First-principles data

Formula, Symmetry, Case, Functional, Remark, Ge Bader charge q (ground state) [e], Shift in the QTAIM atomic charge of Ge from its value in the defect-free crystal [e]
diamond-cubic Ge, Fd-3m, "As on Ge's site next to a vacancy of Ge, at the measured lattice, charge -1, atom: Ge with 3 Ge at 2.50 to 2.51 Å, 2.0 Å from the defect", DFT (r2SCAN), the ground state's spin is unsure, 0.04, 0.04